Computed values

Task: estimate the GGA-PBE result for Ba3ZrNb2O9 (P-3m1).
Answer: density of states within about 0.4 eV of the Fermi energy 0.225 states/eV per atom

Task: estimate the PBE+D3(BJ)+SOC result for Cu2Se (Cmcm).
Answer: density of states within about 0.4 eV of the Fermi energy 0.083 states/eV per atom

Task: estimate the r²SCAN result for CoWP (Pnma).
Answer: density of states within about 0.4 eV of the Fermi energy 0.553 states/eV per atom

Q: What does LAK give for Cl_P in In2TeP (R-3m) (1 in 7)?
A: The density of states within about 0.4 eV of the Fermi energy is 0.254 states/eV per atom.

Task: estimate the GGA-PBE result for Bi2Te (P-3m1) (remark: doubtful).
Answer: density of states within about 0.4 eV of the Fermi energy 0.525 states/eV per atom

Q: What does GGA-PBEsol give for Ca2SnPBr3 (P4/mmm)?
A: The density of states within about 0.4 eV of the Fermi energy is 0.111 states/eV per atom and the maximum zone-centre vibrational frequency of the computational cell is 213.3 cm⁻¹.

Q: What does r²SCAN give for Vac_Se^× (4-fold site) in Ti3Se4 (P63/m) (28-atom cell)?
A: The density of states within about 0.4 eV of the Fermi energy is 0.631 states/eV per atom.

Q: What does LDA give for O_B (site 1 of 2) in ZrAlB4 (Pmmm) (1 in 16)?
A: The density of states within about 0.4 eV of the Fermi energy is 0.200 states/eV per atom.

Q: What does PW91 give for Au_Ag in AgIn (P-6m2) (1 in 18)?
A: The density of states within about 0.4 eV of the Fermi energy is 0.337 states/eV per atom.

Q: What does GGA-PBEsol give for Ag2Cu2Al (R3m)?
A: The density of states within about 0.4 eV of the Fermi energy is 0.286 states/eV per atom.

Q: What does GGA-PBEsol give for Zr_Hf (site 2 of 4) in Hf4TiC2N3 (Cm) (1 in 12)?
A: The density of states within about 0.4 eV of the Fermi energy is 0.253 states/eV per atom.

Task: estimate the GGA-PBEsol result for S substituting for N in VN (P63/mmc) (5.56% S).
Answer: density of states within about 0.4 eV of the Fermi energy 0.471 states/eV per atom

Q: What does GGA-PBEsol give for Be2Si2As3P (Pm)?
A: The density of states within about 0.4 eV of the Fermi energy is 0.085 states/eV per atom.

Q: What does GGA-PBEsol give for Ga substituting for Si in GeSi2C2Sn (Cm) (1 in 10)?
A: The density of states within about 0.4 eV of the Fermi energy is 0.153 states/eV per atom.

Task: estimate the GGA-PBE result for CSi7 (R3m).
Answer: density of states within about 0.4 eV of the Fermi energy 0.088 states/eV per atom

Task: estimate the r²SCAN result for Cd substituting for Al in MgCuAl2 (Cmcm) (1 in 16).
Answer: density of states within about 0.4 eV of the Fermi energy 0.263 states/eV per atom

Task: estimate the r2SCAN+D3(BJ)-ATM result for a neutral C vacancy (next to 3 Ti and 3 V) in Ti3VSi2C2 (P3m1) (32-atom cell) (remark: doubtful: the average over energy may be far from the value at the Fermi level itself, and can even change the other way).
Answer: density of states within about 0.4 eV of the Fermi energy 0.496 states/eV per atom

Q: What does WC give for ordered Zr0.5Ti0.5B2 (Immm)?
A: The density of states within about 0.4 eV of the Fermi energy is 0.123 states/eV per atom.

Q: What does GGA-PBEsol give for In_Ir in TiIrO4 (Cmmm) (1 in 4)?
A: The density of states within about 0.4 eV of the Fermi energy is 0.367 states/eV per atom.

Q: What does r2SCAN+SOC give for θ-TaN?
A: The density of states within about 0.4 eV of the Fermi energy is 0.030 states/eV per atom.

Task: estimate the GGA-PBE result for MgAl5 (C2/m).
Answer: density of states within about 0.4 eV of the Fermi energy 0.404 states/eV per atom

Q: What does GGA-PBEsol give for Mn_Ti in ilmenite TiFeO3 (12.5% Mn)?
A: The density of states within about 0.4 eV of the Fermi energy is 0.398 states/eV per atom, the spin polarization around the Fermi energy is -97.53 %, the net μ_spin per cell is 35 μ_B and the largest atomic spin magnetic moment is 3.593 μ_B.

Q: What does WC give for Al_i^× in Hf2Al3 (Fdd2) (30-atom cell)?
A: The density of states within about 0.4 eV of the Fermi energy is 0.438 states/eV per atom.

Task: estimate the GGA-PBE result for Ta_W in WGe2 (I4/mmm) (11.1% Ta).
Answer: density of states within about 0.4 eV of the Fermi energy 0.306 states/eV per atom